Computed values

In1 Pd6 W1 [P4/mmm, No. 123], neutral vacancy on the tungsten sublattice, 32-atom simulation cell | LDA | density of states within about 0.4 eV of the Fermi energy: 0.451 states/eV per atom
(010) Cl4 I1 Rb5 surface [C2/m, No. 12], 9.4 Å thick film | PET-OMat-S (machine-learned potential) | E_surf: 0.18 J m⁻²
Al1 Ga3 Zr3, (100)-oriented film, ~10 Å thick, indexed on the ordered crystal's axes, outermost Al replaced by Cd | HSE06 | calculated Eg: 0.00 eV
La2Zr2BiSb [Fmm2] | SG4 | density of states within about 0.4 eV of the Fermi energy: 1.131 states/eV per atom
Bi3 O7 Ta1 [C222_1, No. 20], titanium incorporated on the tantalum sublattice, substituted fraction x = 1/4 | r²SCAN | energy of substitution: 1.54 eV
hexagonal zinc monosulfide | HSE06 | calculated largest energy gap near the Fermi level: 3.349 eV | calculated E_LUMO − E_HOMO: 3.349 eV; vs lab value: band gap = 3.91 eV (2H, 2 K, gap at Gamma)
Ag2 Au1 Sn1 [I-4m2, No. 119], palladium incorporated on the gold sublattice, substituted fraction x = 1/8 | HSE06 | density of states within about 0.4 eV of the Fermi energy: 0.197 states/eV per atom
In8 Zn1 [I4/mmm, No. 139] | PBEsol (remark: without LO-TO splitting) | top zone-centre optical mode: 113 cm-1
Al1 In2 N3 [R3, No. 146], neutral vacancy on the aluminum sublattice (site 2 of 2), 24-atom simulation cell | TPSSh (remark: doubtful: the run may have ended in a false, metastable or unconverged electronic or spin state) | calculated largest energy gap near the Fermi level: 1.181 eV | calculated E_LUMO − E_HOMO: 0.000 eV | net spin magnetic moment per cell: 0.500 Bohr magnetons | maximum local spin moment: 0.107 Bohr magnetons
PtAg2 [P-3m1], (10-11) surface, 11.4 Å film | HISS | work function: 4.45 eV
(010) Ba2 Cu2 Hf1 S5 surface [C2/m, No. 12], 7.8 Å thick film | HISS | calculated smallest direct gap: 2.640 eV
Cu2 Hf1 S1 Se2 [C2/m, No. 12] | r²SCAN | E_form: -0.92 eV per atom
Ge5 Si2 Sn5 [P3m1, No. 156], carbon incorporated on the germanium sublattice (site 1 of 5), substituted fraction x = 1/15 | r2SCAN+rVV10+SOC | energy of substitution: 1.99 eV
Pb3Sn2S2Se3 [R3m], (11-20) surface, 6.3 Å film | PBEsol (remark: doubtful: the cells may differ in a second way, such as a distortion that only some of them made, so their differences needn't come from the stated change) | E_surf: 0.48 J m⁻²
Ta4Mo [I4/mmm], (001) surface, 8.2 Å film | PBEsol | density of states within about 0.2 eV of the Fermi energy: 0.944 states/eV per atom
N6 Ta1 Ti5 [C2/m, No. 12] | HSE06 | density of states within about 0.4 eV of the Fermi energy: 0.355 states/eV per atom
Al3 As2 In1 N2 [P3m1, No. 156] | HSE06 | density of states within about 0.2 eV of the Fermi energy: 0.050 states/eV per atom
2H-niobium(IV) sulfide, phosphorus incorporated on the sulfur sublattice, doped with 25% phosphorus | LDA (VWN) | density of states within about 0.4 eV of the Fermi energy: 0.499 states/eV per atom
chalcopyrite-type CuPN2, gallium incorporated on the phosphorus sublattice, substituted fraction x = 1/8 | r²SCAN | lattice parameter a: 4.475 Å | c-axis length: 7.827 Å | mean distance between the dopant and its 4 nearest neighbours: 1.890 Å | atomic volume change ΔΩ/Ω0: 2.407 %
LiZrRhSn [F-43m], neutral Rh vacancy, 32-atom cell | r²SCAN | mean outward relaxation of the nearest neighbours around the defect: -0.082 Å | largest displacement of a host atom: 0.098 Å
Si2 Ta1 Ti2 [P4/mbm, No. 127] | PET-MAD-S 1.6 (machine-learned potential) | lowest ω_opt(Γ) (< 0 if imaginary): 96.55 cm-1
anti-NiAs-type niobium(III) nitride, titanium incorporated on the niobium sublattice, substituted fraction x = 1/18 | r2SCAN+rVV10 | density of states within about 0.4 eV of the Fermi energy: 0.231 states/eV per atom
Al4 Ga2 In1 N7 [R3m, No. 160], neutral vacancy on the aluminum sublattice (site 4 of 4), 42-atom simulation cell | r²SCAN (remark: doubtful: the moment doesn't fit the electron count, so bands are partly filled on this k-mesh) | net spin magnetic moment per cell: 2.75 Bohr magnetons | maximum local spin moment: 0.651 Bohr magnetons
C2 Si1 Zr1 [P3m1, No. 156], nitrogen incorporated on the carbon sublattice (site 4 of 8), doped with 4.17% nitrogen | PBEsol | lattice parameter a: 3.297 Å | c-axis length: 22.22 Å | mean distance between the dopant and its 4 nearest neighbours: 2.031 Å | atomic volume change ΔΩ/Ω0: -0.404 %